Computed values

A sheet of CrTa$_2$S$_5$Se in Cm, No. 8 (layer count 2) was studied in r²SCAN+D3(BJ), where its net magnetic moment μ equals 0.2 μB/atom.
Mo$_{12}$NbTa in R$\bar{3}$, No. 148 was studied in DFT (PBEsol), where its C$_{33}$ equals 398.1 GPa, its C$_{44}$ equals 137.4 GPa, its highest phonon frequency at q = 0 for the cell used in the calculation equals 269.4 1/cm, its energy relative to the composition-weighted average of NbMo$_6$ and TaMo$_6$ in their R$\bar{3}$ forms equals -0.305 meV atom⁻¹, its Hill-averaged Poisson ratio equals 0.307 and its longitudinal sound speed in the polycrystalline material equals 6.280 km s⁻¹.
The (100) surface of AgZnPO$_4$ (silver zinc phosphate) in I$\bar{4}$, No. 82 (10.2 Å thick film) was studied in hybrid DFT (HSE06), where its electron affinity equals 4.2 eV.
A (100) film of BaAl$_2$S$_4$ (barium aluminum sulfide) (film thickness ~8 Å, plane indexed on the ordered lattice, O replacing the outermost S atoms) was studied in optB88-vdW, where its theoretical energy gap equals 3.0 eV.
Within PET-OMat-S (machine-learned potential), clinopyroxene CoSrGe$_2$O$_6$ is found to have an average volume per atom of 13 Å^3/atom.
Within optB88-vdW, an Ag-for-Pd substitution (AgPd) in Pd$_4$CaGe$_2$ in P4$_2$/mnm, No. 136 (1 in every 16 substituted) (remark: doubtful: it includes the strain energy of another functional's geometry) is found to have a substitutional energy of 0.9 eV.
A neutral Ir vacancy (VIr) in CoIr$_4$ in C2/m, No. 12 (supercell size: 30 atoms) was studied in DFT (r2SCAN), where its near-Fermi-level density of states (DOS, window half-width ≈ 0.4 eV) equals 0.969 states/eV per atom, its electron spin polarization in an energy window around E$_F$ equals -11.31 %, its total spin magnetic moment of the cell equals 14.66 μ_B and its largest atomic spin magnetic moment equals 2.097 μ_B.
Within TM, the (11$\bar{2}$0) surface of ZnPd$_2$Mg$_6$ in P$\bar{3}$m1, No. 164 (9.2 Å thick film) is found to have an electron work function of 3.9 eV.